[PET-OMat-S (machine-learned potential)] Ag₃Ni₄W (space group No. 139): heat of formation = 0.2 eV/atom
[r2SCAN] LiK₂Rb₃P₂ (space group No. 166): polycrystalline shear modulus in the Voigt-Reuss-Hill approximation = 8.09 GPa, Hill-averaged Young's modulus = 20.89 GPa, single-crystal elastic constant C11 = 34.33 GPa, single-crystal elastic constant C12 = 12.84 GPa, single-crystal elastic constant C13 = 3.85 GPa
[rev-vdW-DF2] GaAlNBi (space group No. 31), at the lattice parameters of GaAlNSb: DOS near EF (about ±0.2 eV) = 0.304 states/eV per atom
[vdW-DF3-opt2] FeSi (space group No. 221), +1.5% equibiaxial strain in (111): elastic strain energy = 5.240 meV per atom, mean biaxial stress (tension positive) = 5.429 GPa
[SG4] XeBr₂ (space group No. 139) (remark: doubtful): directionally averaged hole effective mass (harmonic mean) = 4.725 m_e
[PBEsol] CaCo2Ga2 (space group I4/mmm): frequency of the lowest Γ-point optical mode (negative values denote imaginary frequencies) = 92.65 cm⁻¹
[r2SCAN] MgRhCo2C (space group P4/mmm), +2.25% biaxial strain in the (001) plane, other dimensions held: net magnetic moment μ = 0.5 μB per atom
[SOGGA] YZr2Al4 (space group I4/mmm): heat of formation = -0.4 eV/atom